[r2SCAN+rVV10] a single Mo adatom on Cu(111) under 3% of biaxial tension: distance to the nearest Cu atom (at the easiest hop's saddle) = 2.53 Å, height above the clean surface's outermost atom (at the easiest hop's saddle) = 2.04 Å, Bader charge (at the easiest hop's saddle) = 0.38 e, magnitude of its Hirshfeld spin moment (at the easiest hop's saddle) = 4.27 μB